Simulation summary

crystal & space group & method & remark & formation energy per atom [eV per atom] \\
\hline
ZrSi$_5$Ge$_6$ & P3m1, no. 156 & r2SCAN & - & 0.11 \\
FePtCu$_2$ & I-4m2, no. 119 & MACE-MPA-0 (machine-learned potential) & - & -0.09 \\
W$_2$MoGe$_6$ & C222, no. 21 & PET-OMAD-S (machine-learned potential) & - & -0.06 \\
ZrNbHg$_6$ & Amm2, no. 38 & r2SCAN & - & 0.06 \\
HfZr$_7$C$_4$N & R3m, no. 160 & LDA & - & -1.00 \\
HfTi$_2$Se$_6$ & P-31c, no. 163 & r2SCAN+D3(BJ) & - & -1.38 \\
BaZnHgGa$_2$ & Imm2, no. 44 & r2SCAN+SOC & - & -0.42 \\
Ca6Zn2N & Fm-3m & PET-OMat-S (machine-learned potential) & - & -0.35 \\
Ti$_3$Ga$_3$Al$_2$ & Pmmm, no. 47 & HSE06 & - & -0.48 \\
Fe$_2$Au$_5$Si & Pbam, no. 55 & optB88-vdW & not the ground state; doubtful: it includes the strain energy of another functional's geometry & 0.21 \\
Cu2NiSn3 & Cmmm & HSE06 & - & -0.05 \\
TaNbAsN & Cm, no. 8 & WC & doubtful: it includes the strain energy of another functional's geometry & -0.83 \\
CaPdSn & P2$_1$/c, no. 14 & MS0 & doubtful: it includes the strain energy of another functional's geometry & -0.80 \\
KCdCO$_3$H & P-6m2, no. 187 & PBEsol & - & -1.24 \\
HfTiCu & Cmmm, no. 65 & PBEsol & - & -0.11 \\
Nb2MoAl & Pm-3m & PBEsol & - & -0.13 \\